Within r2SCAN+rVV10, Cu₂FPS₄Sn [I4̄] is found to have a crystallographic density D_x of 4.19 g/cm³, a formation energy with respect to competing phases of 54 meV/atom and an atomisation energy per atom of 3.85 eV atom⁻¹. Be₂CuGaTe₄ [I4̄] was studied in DFT (r2SCAN), where its crystallographic density D_x equals 5.53 g/cm³, its formation energy with respect to competing phases equals 14 meV/atom and its atomisation energy per atom equals 3.32 eV atom⁻¹. Within DFT (r2SCAN), Ag₂CCrF₆O₂ [P1̄] is found to have a crystallographic density D_x of 3.89 g/cm³, a formation energy with respect to competing phases of 27 meV/atom and an atomisation energy per atom of 4.19 eV atom⁻¹. Within DFT (r2SCAN), CsInO₂ [R3̄m] is found to have a crystallographic density D_x of 6.84 g/cm³, a formation energy with respect to competing phases of 46 meV/atom and an atomisation energy per atom of 3.82 eV atom⁻¹. Within DFT (r2SCAN), BaBiCuF7 [Pna21] is found to have a crystallographic density D_x of 6.20 g/cm³, a formation energy with respect to competing phases of 52 meV/atom and an atomisation energy per atom of 4.26 eV atom⁻¹. CGa₂ [P2/m] was studied in DFT (r2SCAN), where its crystallographic density D_x equals 5.11 g/cm³, its formation energy with respect to competing phases equals 59 meV/atom, its atomisation energy per atom equals 4.37 eV atom⁻¹ and its density of states at the Fermi level equals 0.24 per eV per atom. Within r2SCAN+U, Zn3CoO4 [P3m1] is found to have a crystallographic density D_x of 5.59 g/cm³ and a formation energy with respect to competing phases of 1 meV/atom. Gd₃Ni₂Pb [Pmmn] was studied in DFT (r2SCAN), where its crystallographic density D_x equals 8.86 g/cm³, its formation energy with respect to competing phases equals 145 meV/atom, its atomisation energy per atom equals 4.38 eV atom⁻¹ and its density of states at the Fermi level equals 0.47 per eV per atom. Al₂CrGe₂Mo [C2] was studied in DFT (r2SCAN), where its crystallographic density D_x equals 6.56 g/cm³, its formation energy with respect to competing phases equals 34 meV/atom, its atomisation energy per atom equals 4.19 eV atom⁻¹ and its density of states at the Fermi level equals 0.21 per eV per atom. Within DFT (r2SCAN), LaMgNiN3 [P21/m] is found to have a crystallographic density D_x of 4.18 g/cm³, a formation energy with respect to competing phases of 74 meV/atom, an atomisation energy per atom of 4.82 eV atom⁻¹ and a density of states at the Fermi level of 0.25 per eV per atom. Within r2SCAN+rVV10, VSbF8 [C2/m] is found to have a crystallographic density D_x of 4.31 g/cm³, a formation energy with respect to competing phases of 113 meV/atom and an atomisation energy per atom of 4.19 eV atom⁻¹. Within DFT (r2SCAN), Ca3LaGaSb4 [P21/c] is found to have a crystallographic density D_x of 4.80 g/cm³, a formation energy with respect to competing phases of 16 meV/atom, an atomisation energy per atom of 3.67 eV atom⁻¹ and a density of states at the Fermi level of 0.01 per eV per atom. Within DFT (r2SCAN), BaH₄Ni [Cmcm] is found to have a crystallographic density D_x of 4.83 g/cm³, a formation energy with respect to competing phases of 33 meV/atom, an atomisation energy per atom of 3.06 eV atom⁻¹ and a density of states at the Fermi level of 0.03 per eV per atom. Within DFT (r2SCAN), O₄RuSi [C2/m] is found to have a crystallographic density D_x of 5.86 g/cm³, a formation energy with respect to competing phases of 169 meV/atom, an atomisation energy per atom of 5.66 eV atom⁻¹ and a density of states at the Fermi level of 0.07 per eV per atom. Within r2SCAN+rVV10, AlCuHg₃O₅ [P2₁] is found to have a crystallographic density D_x of 9.36 g/cm³, a formation energy with respect to competing phases of 35 meV/atom and an atomisation energy per atom of 3.63 eV atom⁻¹. Within DFT (r2SCAN), AlBa₂MnN₃ [P2₁] is found to have a crystallographic density D_x of 5.11 g/cm³, a formation energy with respect to competing phases of 179 meV/atom and an atomisation energy per atom of 4.45 eV atom⁻¹. Within DFT (r2SCAN), AlB₃Ga₂ [P1̄] (non-spin-polarized) is found to have a crystallographic density D_x of 4.42 g/cm³, an atomisation energy per atom of 4.59 eV atom⁻¹ and a density of states at the Fermi level of 0.174 per eV per atom. Si₅Y₂ [P1] was studied in DFT (r2SCAN), where its crystallographic density D_x equals 3.82 g/cm³, its formation energy with respect to competing phases equals 47 meV/atom, its atomisation energy per atom equals 5.02 eV atom⁻¹ and its density of states at the Fermi level equals 0.22 per eV per atom. Within r2SCAN+U, AlF₃Mn₂O₂ [Cc] is found to have a crystallographic density D_x of 4.30 g/cm³ and a formation energy with respect to competing phases of 109 meV/atom. NaYCoWO6 [P21] was studied in r2SCAN+U, where its crystallographic density D_x equals 6.50 g/cm³ and its formation energy with respect to competing phases equals 1 meV/atom. Within DFT (r2SCAN), AsHfMn [Pnma] is found to have a crystallographic density D_x of 10.71 g/cm³, a formation energy with respect to competing phases of 5 meV/atom, an atomisation energy per atom of 4.92 eV atom⁻¹ and a density of states at the Fermi level of 0.56 per eV per atom. Within DFT (r2SCAN), AlCoMn [P3̄m1] is found to have a crystallographic density D_x of 6.28 g/cm³, an atomisation energy per atom of 4.20 eV atom⁻¹ and a density of states at the Fermi level of 0.362 per eV per atom. Mo3As5 [C2/m] was studied in r2SCAN+rVV10, where its crystallographic density D_x equals 8.17 g/cm³, its formation energy with respect to competing phases equals 36 meV/atom, its atomisation energy per atom equals 4.44 eV atom⁻¹ and its density of states at the Fermi level equals 0.24 per eV per atom. Ti2FeCoSi [R3m] was studied in DFT (r2SCAN), where its crystallographic density D_x equals 6.28 g/cm³, its formation energy with respect to competing phases equals 186 meV/atom, its atomisation energy per atom equals 5.08 eV atom⁻¹ and its density of states at the Fermi level equals 0.55 per eV per atom. Within DFT (r2SCAN), O₂SrY [P2₁/m] is found to have a crystallographic density D_x of 4.62 g/cm³, a formation energy with respect to competing phases of 63 meV/atom, an atomisation energy per atom of 6.01 eV atom⁻¹ and a density of states at the Fermi level of 0.08 per eV per atom. F₅FeSr [C2/c] was studied in DFT (r2SCAN), where its crystallographic density D_x equals 3.53 g/cm³, its formation energy with respect to competing phases equals 33 meV/atom and its atomisation energy per atom equals 4.85 eV atom⁻¹. Al₂BaO₆Zr [C2/c] was studied in DFT (r2SCAN), where its crystallographic density D_x equals 4.44 g/cm³, its formation energy with respect to competing phases equals 35 meV/atom and its atomisation energy per atom equals 6.62 eV atom⁻¹. Al₅Fe₂Ge₃ [P3m1] was studied in DFT (r2SCAN), where its crystallographic density D_x equals 4.60 g/cm³, its formation energy with respect to competing phases equals 51 meV/atom, its atomisation energy per atom equals 4.01 eV atom⁻¹ and its density of states at the Fermi level equals 0.21 per eV per atom. Within DFT (r2SCAN), BY₃ [I4/mmm] is found to have a crystallographic density D_x of 4.25 g/cm³, a formation energy with respect to competing phases of 228 meV/atom, an atomisation energy per atom of 4.65 eV atom⁻¹ and a density of states at the Fermi level of 0.69 per eV per atom. MnN₂ [Pa3̄] (non-spin-polarized) was studied in DFT (r2SCAN), where its crystallographic density D_x equals 5.68 g/cm³, its atomisation energy per atom equals 3.76 eV atom⁻¹ and its density of states at the Fermi level equals 2.014 per eV per atom. MgO₂V [Pmmn] was studied in r2SCAN+U, where its crystallographic density D_x equals 4.59 g/cm³ and its formation energy with respect to competing phases equals 5 meV/atom. Within DFT (r2SCAN), CNNbW [Pmm2] is found to have a crystallographic density D_x of 11.80 g/cm³, a formation energy with respect to competing phases of 58 meV/atom, an atomisation energy per atom of 7.40 eV atom⁻¹ and a density of states at the Fermi level of 0.11 per eV per atom.